compound	symmetry	system	functional	remark	result
BaSnS3	C2/m, No. 12	-	mTASK	-	reciprocal of the direction-averaged inverse hole effective mass 1.307 m_e; median optical transition energy 7.998 eV
BiRhBr6	C2	sheet, 1 layer	rVV10	doubtful	reciprocal of the direction-averaged inverse hole effective mass 4.198 m_e